DFT results

Within r2SCAN, an O atom (bonded to 1 In, 1 Ga and 1 Zn; 3.53 Å from the defect) at an O vacancy (charge 0; the missing O was bonded to 1 In, 2 Ga and 1 Zn; nearest metals In at 1.6 Å, Zn at 2.0 Å, Ga at 2.3 Å, Ga at 2.5 Å and Ga at 2.8 Å) in a-InGaZnO<sub>4</sub> (remark: not checked against measurements; a learned potential made the glass; with the core hole its sign may differ) is found to have a ΔE<sub>B</sub>(O 1s, initial state) with respect to the pristine-film O average of -0.26 eV and an initial-state O 1s core-level binding energy shift relative to the same atom in the defect-free structure of -0.06 eV.